FeAl$_5$ (space group I4/mcm) by DFT (r2SCAN) -> magnetic moment 0.00 μB/atom
Ba$_3$Tl$_4$Pb$_7$ (space group C2/m) by DFT (r2SCAN) -> magnetic moment 0.00 μB/atom
α-aluminum oxide (space group R$\bar{3}$c) by r2SCAN+rVV10 -> magnetic moment 0.00 μB/atom
BaZnSn (space group P6$_3$/mmc) by DFT (r2SCAN) -> magnetic moment 0.00 μB/atom
orthorhombic silicon phosphide by r2SCAN+rVV10 -> magnetic moment 0.00 μB/atom
Cu$_2$AsS$_3$ (space group Cmc2$_1$) by DFT (r2SCAN) -> magnetic moment 0.00 μB/atom
CaTi3Bi4 (space group Fmmm) by r2SCAN+rVV10 -> magnetic moment 0.00 μB/atom
Zr$_6$P$_2$O (space group C2/m) by DFT (r2SCAN) -> magnetic moment 0.00 μB/atom